CCSD(T)//ωB97X-D3(BJ) gives gaseous CoCl2(C2H4) (name: dichloro(ethylene)cobalt) (remark: not checked against measurements; a ground state's spin is unsure) an adiabatic IP of 9.35 eV.
ωB97M-V//ωB97X-D3(BJ) gives gaseous HfCl3(C2H4) (name: trichloro(ethylene)hafnium) (remark: not checked against measurements) an adiabatic IP of 7.09 eV.
ωB97M-V//ωB97X-D3(BJ) gives gaseous Ga(tBu)3 (name: tris(tert-butyl)gallium) (remark: not checked against measurements) an adiabatic IP of 7.25 eV, an AEA of 0.27 eV and a vertical electron detachment energy of the anion of 0.91 eV.
ωB97M-V//ωB97X-D3(BJ) gives gaseous CHFCFCF2 (remark: not checked against measurements) an adiabatic IP of 7.88 eV.
CCSD(T)//ωB97X-D3(BJ) predicts that gaseous GeOF2 (name: difluorooxogermanium) (remark: not checked against measurements) has an adiabatic IP of 11.58 eV, a vertical first electron affinity of 1.05 eV, an AEA of 2.38 eV and a vertical electron detachment energy of the anion of 3.54 eV.
B2GP-PLYP-D3(BJ)//ωB97X-D3(BJ) predicts that gaseous RuCp2 (name: bis(cyclopentadienyl)ruthenium) (remark: not checked against measurements) has an adiabatic IP of 7.29 eV.
ωB97M-V//ωB97X-D3(BJ) predicts that gaseous Zn(CH2SiMe3)Cl (name: chloro(trimethylsilylmethyl)zinc) (remark: not checked against measurements) has an adiabatic IP of 9.15 eV, an AEA of 0.38 eV and a vertical electron detachment energy of the anion of 1.42 eV.
ωB97M-V//ωB97X-D3(BJ) gives gaseous Te (name: tellurium atom) (remark: not checked against measurements) an adiabatic IP of 8.99 eV.
PBE0-D3(BJ)//ωB97X-D3(BJ) predicts that gaseous Ge(CH2tBu)Cl3 (name: trichloro(neopentyl)germane) (remark: not checked against measurements; the ion is at best metastable) has an adiabatic IP of 9.63 eV.
ωB97M-V//ωB97X-D3(BJ) predicts that gaseous Rh(C2H4)2 (name: bis(ethylene)rhodium) (remark: not checked against measurements; a ground state's spin is unsure) has an adiabatic IP of 6.96 eV.
B2GP-PLYP-D3(BJ)//ωB97X-D3(BJ) predicts that gaseous MoOCl(NEtMe) (name: chloro(ethylmethylamido)oxomolybdenum) (remark: not checked against measurements; a ground state's spin is unsure; spin-contaminated) has an adiabatic IP of 7.39 eV.
B2GP-PLYP-D3(BJ)//ωB97X-D3(BJ) gives gaseous Ti(NMe2)4 (name: tetrakis(dimethylamido)titanium (TDMAT)) (remark: not checked against measurements) an adiabatic IP of 6.71 eV, an AEA of 0.12 eV and a vertical electron detachment energy of the anion of 0.59 eV.
ωB97M-V//ωB97X-D3(BJ) predicts that gaseous Hf(OMe)3(PH3) (name: trimethoxo(phosphine)hafnium) (remark: not checked against measurements) has an adiabatic IP of 4.44 eV.
r2SCAN-D4//ωB97X-D3(BJ) gives gaseous SiOF (name: fluorooxosilicon) an adiabatic IP of 10.22 eV.
ωB97M-V//ωB97X-D3(BJ) gives gaseous Cu(acac)2 (name: bis(acetylacetonato)copper) (remark: not checked against measurements; a ground state's spin is unsure) an adiabatic IP of 7.84 eV.
ωB97M-V//ωB97X-D3(BJ) gives gaseous Mo(C4H6)(CO)4 (name: (butadiene)tetracarbonylmolybdenum) (remark: not checked against measurements; far from the other functionals) an adiabatic IP of 7.16 eV.
B2GP-PLYP-D3(BJ)//ωB97X-D3(BJ) gives gaseous Ru(allyl)I (name: (allyl)iodoruthenium) (remark: not checked against measurements; a ground state's spin is unsure) an adiabatic IP of 7.65 eV.
r2SCAN-D4//ωB97X-D3(BJ) gives gaseous ReMe (name: methylrhenium) (remark: not checked against measurements) an adiabatic IP of 6.82 eV, a vertical first electron affinity of 0.47 eV, an AEA of 0.55 eV and a vertical electron detachment energy of the anion of 0.74 eV.
CCSD(T)//ωB97X-D3(BJ) predicts that gaseous BCl2(NH2) (name: aminodichloroborane) (remark: not checked against measurements) has an adiabatic IP of 10.64 eV.
PBE0-D3(BJ)//ωB97X-D3(BJ) gives gaseous PH2Cl (name: chlorophosphine) (remark: not checked against measurements) an adiabatic IP of 9.53 eV, an AEA of 0.69 eV and a vertical electron detachment energy of the anion of 2.50 eV.
B2GP-PLYP-D3(BJ)//ωB97X-D3(BJ) gives gaseous LaCl2 (name: lanthanum dichloride) (remark: not checked against measurements) an adiabatic IP of 5.96 eV, a vertical first electron affinity of 1.20 eV, an AEA of 1.27 eV and a vertical electron detachment energy of the anion of 1.33 eV.
B2GP-PLYP-D3(BJ)//ωB97X-D3(BJ) gives gaseous Al(NEtMe)3 (name: tris(ethylmethylamido)aluminium) (remark: not checked against measurements) an adiabatic IP of 7.33 eV.
B2GP-PLYP-D3(BJ)//ωB97X-D3(BJ) gives gaseous IrH3 (name: iridium trihydride) (remark: not checked against measurements) an adiabatic IP of 8.92 eV, a vertical first electron affinity of 0.37 eV, an AEA of 0.83 eV and a vertical electron detachment energy of the anion of 2.37 eV.
r2SCAN-D4//ωB97X-D3(BJ) predicts that gaseous MeNHNH2 (name: methylhydrazine) has an adiabatic IP of 7.29 eV.